Computed values

Within PBEsol (partly with r²SCAN force constants) + T-matrix and Boltzmann transport, Pt on Ga's site in ZnInGaO4 (R3m) (ordered model, charge -1, Pt relaxed off the site, no free-carrier scattering, 1e20 defects/cm³, averaged over directions) (remark: the same calculation in r2SCAN missed its lab check on dopants that give free carriers; the real, disordered material conducts heat much less well) is found to have a lattice thermal conductivity κL at 300 K in the mass-only approximation for defect scattering of 19.4 W/mK.